First-principles data

Within DFT (r2SCAN), Zr$_8$N$_7$ (Fm-3m) (spin-orbit: if heavy) is found to have a phonon-limited resistivity at 300 K along the most conductive direction (r2SCAN, with any spin-orbit correction) of 58.37 μΩ cm, a r2SCAN electrical resistivity anisotropy ratio (max/min, including any SOC correction) of 1.00, a phonon-limited resistivity at 77 K from the Ziman formula (r2SCAN, including any spin-orbit correction) of 5.36 μΩ cm, a r2SCAN phonon-limited temperature coefficient of resistivity α at 300 K with any correction for spin-orbit coupling of 0.428 % per K, a r2SCAN Drude scattering time τ of electrons at 300 K, including any SOC correction of 6.0 fs and a plasma frequency ω$_p$ (r²SCAN, with any spin-orbit correction) of 3.73 eV.

CoNi$_2$Si$_6$ (Cmcm) (spin-orbit: if heavy) was studied in DFT (r2SCAN), where its phonon-limited resistivity at 300 K along the most conductive direction (r2SCAN, with any spin-orbit correction) equals 6.09 μΩ cm, its r2SCAN electrical resistivity anisotropy ratio (max/min, including any SOC correction) equals 1.10, its phonon-limited resistivity at 77 K from the Ziman formula (r2SCAN, including any spin-orbit correction) equals 0.53 μΩ cm, its r2SCAN phonon-limited temperature coefficient of resistivity α at 300 K with any correction for spin-orbit coupling equals 0.426 % per K, its r2SCAN Drude scattering time τ of electrons at 300 K, including any SOC correction equals 29.4 fs and its plasma frequency ω$_p$ (r²SCAN, with any spin-orbit correction) equals 5.15 eV.

Within DFT (r2SCAN), ScZrPd$_6$ (P6$_3$/mmc) is found to have a phonon-limited resistivity at 300 K along the most conductive direction (r2SCAN, with any spin-orbit correction) of 5.55 μΩ cm.

Within DFT (r2SCAN), Zr$_4$BN (Imma) is found to have a phonon-limited resistivity at 300 K along the most conductive direction (r2SCAN, with any spin-orbit correction) of 27.34 μΩ cm.

Within DFT (r2SCAN), Zr$_2$Si (I4/mcm) (spin-orbit: if heavy) is found to have a phonon-limited resistivity at 300 K along the most conductive direction (r2SCAN, with any spin-orbit correction) of 12.04 μΩ cm, a r2SCAN electrical resistivity anisotropy ratio (max/min, including any SOC correction) of 2.61, a phonon-limited resistivity at 77 K from the Ziman formula (r2SCAN, including any spin-orbit correction) of 2.44 μΩ cm, a r2SCAN phonon-limited temperature coefficient of resistivity α at 300 K with any correction for spin-orbit coupling of 0.380 % per K, a r2SCAN Drude scattering time τ of electrons at 300 K, including any SOC correction of 19.0 fs and a plasma frequency ω$_p$ (r²SCAN, with any spin-orbit correction) of 3.54 eV.

Within DFT (r2SCAN), Rh$_8$Zn$_3$Si$_5$ (R3) (spin-orbit: if heavy) is found to have a phonon-limited resistivity at 300 K along the most conductive direction (r2SCAN, with any spin-orbit correction) of 62.83 μΩ cm, a r2SCAN electrical resistivity anisotropy ratio (max/min, including any SOC correction) of 1.04, a phonon-limited resistivity at 77 K from the Ziman formula (r2SCAN, including any spin-orbit correction) of 10.18 μΩ cm, a r2SCAN phonon-limited temperature coefficient of resistivity α at 300 K with any correction for spin-orbit coupling of 0.366 % per K, a r2SCAN Drude scattering time τ of electrons at 300 K, including any SOC correction of 7.3 fs and a plasma frequency ω$_p$ (r²SCAN, with any spin-orbit correction) of 3.22 eV.

Within DFT (r2SCAN), ordered ScGa$_{0.4}$Al$_{2.6}$ (P4/m) (spin-orbit: if heavy) is found to have a phonon-limited resistivity at 300 K along the most conductive direction (r2SCAN, with any spin-orbit correction) of 7.78 μΩ cm, a r2SCAN electrical resistivity anisotropy ratio (max/min, including any SOC correction) of 1.03, a phonon contribution to the electrical resistivity at 77 K (Ziman formula) of 0.68 μΩ cm, a r2SCAN phonon-limited temperature coefficient of resistivity α at 300 K with any correction for spin-orbit coupling of 0.404 % per K, a r2SCAN Drude scattering time τ of electrons at 300 K, including any SOC correction of 20.8 fs and a plasma frequency ω$_p$ (r²SCAN, with any spin-orbit correction) of 5.45 eV.

Within DFT (r2SCAN), Sc$_4$Be$_3$Si$_5$ (P-6m2) (spin-orbit: if heavy) is found to have a phonon-limited resistivity at 300 K along the most conductive direction (r2SCAN, with any spin-orbit correction) of 16.02 μΩ cm, a r2SCAN electrical resistivity anisotropy ratio (max/min, including any SOC correction) of 1.31, a phonon-limited resistivity at 77 K from the Ziman formula (r2SCAN, including any spin-orbit correction) of 1.32 μΩ cm, a r2SCAN phonon-limited temperature coefficient of resistivity α at 300 K with any correction for spin-orbit coupling of 0.421 % per K, a r2SCAN Drude scattering time τ of electrons at 300 K, including any SOC correction of 17.9 fs and a plasma frequency ω$_p$ (r²SCAN, with any spin-orbit correction) of 3.96 eV.

Pd$_5$CuZn$_3$ (I4mm) (spin-orbit: if heavy) was studied in DFT (r2SCAN), where its phonon-limited resistivity at 300 K along the most conductive direction (r2SCAN, with any spin-orbit correction) equals 3.58 μΩ cm, its r2SCAN electrical resistivity anisotropy ratio (max/min, including any SOC correction) equals 1.14, its phonon-limited resistivity at 77 K from the Ziman formula (r2SCAN, including any spin-orbit correction) equals 0.66 μΩ cm, its r2SCAN phonon-limited temperature coefficient of resistivity α at 300 K with any correction for spin-orbit coupling equals 0.354 % per K, its τ$_{Drude}$(300 K) equals 36.3 fs and its plasma energy ħω_p (r2SCAN) equals 6.01 eV.

Within DFT (r2SCAN), Sc$_3$SiB$_5$ (P-62m) (spin-orbit: if heavy) is found to have a phonon-limited resistivity at 300 K along the most conductive direction (r2SCAN, with any spin-orbit correction) of 9.17 μΩ cm, a r2SCAN electrical resistivity anisotropy ratio (max/min, including any SOC correction) of 1.84, a phonon contribution to the electrical resistivity at 77 K (Ziman formula) of 0.38 μΩ cm, a r2SCAN phonon-limited temperature coefficient of resistivity α at 300 K with any correction for spin-orbit coupling of 0.517 % per K, a r2SCAN Drude scattering time τ of electrons at 300 K, including any SOC correction of 19.0 fs and a plasma frequency ω$_p$ (r²SCAN, with any spin-orbit correction) of 4.89 eV.

Within DFT (r2SCAN), Y$_3$S$_4$ (I4/mmm) (spin-orbit: if heavy) is found to have a phonon-limited resistivity at 300 K along the most conductive direction (r2SCAN, with any spin-orbit correction) of 26.18 μΩ cm, a r2SCAN electrical resistivity anisotropy ratio (max/min, including any SOC correction) of 1.44, a phonon-limited resistivity at 77 K from the Ziman formula (r2SCAN, including any spin-orbit correction) of 3.69 μΩ cm, a r2SCAN phonon-limited temperature coefficient of resistivity α at 300 K with any correction for spin-orbit coupling of 0.378 % per K, a r2SCAN Drude scattering time τ of electrons at 300 K, including any SOC correction of 12.5 fs and a plasma energy ħω_p (r2SCAN) of 3.67 eV.

Cr$_3$C$_2$N (P-62m) (spin-orbit: if heavy) was studied in DFT (r2SCAN), where its phonon-limited resistivity at 300 K along the most conductive direction (r2SCAN, with any spin-orbit correction) equals 5.22 μΩ cm, its r2SCAN electrical resistivity anisotropy ratio (max/min, including any SOC correction) equals 1.55, its phonon-limited resistivity at 77 K from the Ziman formula (r2SCAN, including any spin-orbit correction) equals 0.12 μΩ cm, its r2SCAN phonon-limited temperature coefficient of resistivity α at 300 K with any correction for spin-orbit coupling equals 0.542 % per K, its r2SCAN Drude scattering time τ of electrons at 300 K, including any SOC correction equals 46.1 fs and its plasma frequency ω$_p$ (r²SCAN, with any spin-orbit correction) equals 3.93 eV.

Within DFT (r2SCAN), Sc$_3$ZrN$_4$ (I4/mmm) is found to have a phonon-limited resistivity at 300 K along the most conductive direction (r2SCAN, with any spin-orbit correction) of 10.81 μΩ cm.

Within DFT (r2SCAN), TiZn$_2$Al (P4/mmm) (spin-orbit: if heavy) is found to have a phonon-limited resistivity at 300 K along the most conductive direction (r2SCAN, with any spin-orbit correction) of 9.04 μΩ cm, a r2SCAN electrical resistivity anisotropy ratio (max/min, including any SOC correction) of 1.31, a phonon contribution to the electrical resistivity at 77 K (Ziman formula) of 1.05 μΩ cm, a r2SCAN phonon-limited temperature coefficient of resistivity α at 300 K with any correction for spin-orbit coupling of 0.389 % per K, a r2SCAN Drude scattering time τ of electrons at 300 K, including any SOC correction of 22.7 fs and a plasma frequency ω$_p$ (r²SCAN, with any spin-orbit correction) of 4.69 eV.

Within DFT (r2SCAN), Y$_3$RuO (Pnma) (spin-orbit: if heavy) is found to have a phonon-limited resistivity at 300 K along the most conductive direction (r2SCAN, with any spin-orbit correction) of 83.59 μΩ cm, a r2SCAN electrical resistivity anisotropy ratio (max/min, including any SOC correction) of 1.41, a phonon-limited resistivity at 77 K from the Ziman formula (r2SCAN, including any spin-orbit correction) of 18.02 μΩ cm, a r2SCAN phonon-limited temperature coefficient of resistivity α at 300 K with any correction for spin-orbit coupling of 0.357 % per K, a r2SCAN Drude scattering time τ of electrons at 300 K, including any SOC correction of 15.6 fs and a plasma frequency ω$_p$ (r²SCAN, with any spin-orbit correction) of 1.75 eV.

Cu6ZnAl (Fm-3m) (spin-orbit: if heavy) was studied in DFT (r2SCAN), where its phonon-limited resistivity at 300 K along the most conductive direction (r2SCAN, with any spin-orbit correction) equals 3.94 μΩ cm, its r2SCAN electrical resistivity anisotropy ratio (max/min, including any SOC correction) equals 1.00, its phonon-limited resistivity at 77 K from the Ziman formula (r2SCAN, including any spin-orbit correction) equals 0.61 μΩ cm, its r2SCAN phonon-limited temperature coefficient of resistivity α at 300 K with any correction for spin-orbit coupling equals 0.364 % per K, its r2SCAN Drude scattering time τ of electrons at 300 K, including any SOC correction equals 18.1 fs and its plasma frequency ω$_p$ (r²SCAN, with any spin-orbit correction) equals 8.28 eV.

ordered Zr$_{0.5}$Ti$_{0.5}$B$_2$ (P6/mmm) (spin-orbit: if heavy) was studied in DFT (r2SCAN), where its phonon-limited resistivity at 300 K along the most conductive direction (r2SCAN, with any spin-orbit correction) equals 5.27 μΩ cm, its r2SCAN electrical resistivity anisotropy ratio (max/min, including any SOC correction) equals 1.46, its phonon-limited resistivity at 77 K from the Ziman formula (r2SCAN, including any spin-orbit correction) equals 0.22 μΩ cm, its r2SCAN phonon-limited temperature coefficient of resistivity α at 300 K with any correction for spin-orbit coupling equals 0.533 % per K, its τ$_{Drude}$(300 K) equals 50.3 fs and its plasma energy ħω_p (r2SCAN) equals 4.07 eV.

ScTi$_2$N$_3$ (P-3m1) (spin-orbit: if heavy) was studied in DFT (r2SCAN), where its phonon-limited resistivity at 300 K along the most conductive direction (r2SCAN, with any spin-orbit correction) equals 24.11 μΩ cm, its r2SCAN electrical resistivity anisotropy ratio (max/min, including any SOC correction) equals 1.55, its phonon-limited resistivity at 77 K from the Ziman formula (r2SCAN, including any spin-orbit correction) equals 2.06 μΩ cm, its r2SCAN phonon-limited temperature coefficient of resistivity α at 300 K with any correction for spin-orbit coupling equals 0.448 % per K, its r2SCAN Drude scattering time τ of electrons at 300 K, including any SOC correction equals 6.8 fs and its plasma frequency ω$_p$ (r²SCAN, with any spin-orbit correction) equals 5.12 eV.

Nb2CSe2 (P-3m1) (spin-orbit: if heavy) was studied in DFT (r2SCAN), where its phonon-limited resistivity at 300 K along the most conductive direction (r2SCAN, with any spin-orbit correction) equals 38.19 μΩ cm, its r2SCAN electrical resistivity anisotropy ratio (max/min, including any SOC correction) equals 25.83, its phonon-limited resistivity at 77 K from the Ziman formula (r2SCAN, including any spin-orbit correction) equals 7.67 μΩ cm, its r2SCAN phonon-limited temperature coefficient of resistivity α at 300 K with any correction for spin-orbit coupling equals 0.384 % per K, its r2SCAN Drude scattering time τ of electrons at 300 K, including any SOC correction equals 9.4 fs and its plasma energy ħω_p (r2SCAN) equals 3.04 eV.

Within DFT (r2SCAN), Li$_5$Al$_4$ (P-3m1) (spin-orbit: if heavy) is found to have a phonon-limited resistivity at 300 K along the most conductive direction (r2SCAN, with any spin-orbit correction) of 9.12 μΩ cm, a r2SCAN electrical resistivity anisotropy ratio (max/min, including any SOC correction) of 1.15, a phonon contribution to the electrical resistivity at 77 K (Ziman formula) of 0.89 μΩ cm, a r2SCAN phonon-limited temperature coefficient of resistivity α at 300 K with any correction for spin-orbit coupling of 0.411 % per K, a r2SCAN Drude scattering time τ of electrons at 300 K, including any SOC correction of 23.4 fs and a plasma frequency ω$_p$ (r²SCAN, with any spin-orbit correction) of 4.58 eV.

Within DFT (r2SCAN), C11b MoGe$_2$ (spin-orbit: if heavy) is found to have a phonon-limited resistivity at 300 K along the most conductive direction (r2SCAN, with any spin-orbit correction) of 19.89 μΩ cm, a r2SCAN electrical resistivity anisotropy ratio (max/min, including any SOC correction) of 1.67, a phonon-limited resistivity at 77 K from the Ziman formula (r2SCAN, including any spin-orbit correction) of 2.87 μΩ cm, a r2SCAN phonon-limited temperature coefficient of resistivity α at 300 K with any correction for spin-orbit coupling of 0.384 % per K, a r2SCAN Drude scattering time τ of electrons at 300 K, including any SOC correction of 38.5 fs and a plasma frequency ω$_p$ (r²SCAN, with any spin-orbit correction) of 2.17 eV.

Within DFT (r2SCAN), MgTiB$_4$ (Pmmm) (spin-orbit: if heavy) is found to have a phonon-limited resistivity at 300 K along the most conductive direction (r2SCAN, with any spin-orbit correction) of 11.94 μΩ cm, a r2SCAN electrical resistivity anisotropy ratio (max/min, including any SOC correction) of 1.44, a phonon-limited resistivity at 77 K from the Ziman formula (r2SCAN, including any spin-orbit correction) of 0.38 μΩ cm, a temperature coefficient of the phonon-limited resistivity at 300 K of 0.559 % per K, a r2SCAN Drude scattering time τ of electrons at 300 K, including any SOC correction of 14.9 fs and a plasma frequency ω$_p$ (r²SCAN, with any spin-orbit correction) of 4.97 eV.

Within DFT (r2SCAN), YNiSi$_2$ (Cmcm) (spin-orbit: if heavy) is found to have a phonon-limited resistivity at 300 K along the most conductive direction (r2SCAN, with any spin-orbit correction) of 14.65 μΩ cm, a r2SCAN electrical resistivity anisotropy ratio (max/min, including any SOC correction) of 1.92, a phonon-limited resistivity at 77 K from the Ziman formula (r2SCAN, including any spin-orbit correction) of 2.13 μΩ cm, a r2SCAN phonon-limited temperature coefficient of resistivity α at 300 K with any correction for spin-orbit coupling of 0.388 % per K, a r2SCAN Drude scattering time τ of electrons at 300 K, including any SOC correction of 11.8 fs and a plasma frequency ω$_p$ (r²SCAN, with any spin-orbit correction) of 4.79 eV.

Within DFT (r2SCAN), Ti$_5$Be$_2$B$_8$ (Cmmm) is found to have a phonon-limited resistivity at 300 K along the most conductive direction (r2SCAN, with any spin-orbit correction) of 13.16 μΩ cm.